Simulation summary

r²SCAN+rVV10 run on m-ZrO₂ (001) slab in vacuum (P21/c, 6 cation layers), 2×1 cell, bare, doped with 1 Nb for Zr and 1 N for O per 54 Å² cell, dopants in the second cation layer (remark: not checked against measurements) finished: shortest interatomic distance between Nb and N = 1.88 Å, average change in bond vectors far from the dopants = 0.02 Å